Task: estimate the DFT-PBEsol result for PdK2S2 in Cmc21.
Answer: ε_s 9

Q: What does HSE12s give for Ga2CoNb in P4/mmm (uniaxial strain ε = -2% along [100])?
A: The calculated E_gap is 0.0 eV.

Q: What does DFT (LDA) give for paraguanajuatite (bismuth(III) selenide) (under uniaxial strain of -4.5% in the [0001] direction, other dimensions fixed) (remark: without LO-TO splitting)?
A: The highest optical phonon frequency at Γ is 185 cm^-1.
In the lab, unstrained Bi2Se3 (R-3m) shows a highest zone-centre phonon of 180 cm⁻¹ (bulk A1g(2) mode, cooled in He-flow cryostat, Raman scattering).

Task: estimate the mBEEF result for PtSnS2Te2 in P3m1 (biaxially strained by +2% in the (0001) plane).
Answer: density of states within about 0.2 eV of the Fermi energy 0.292 states/eV per atom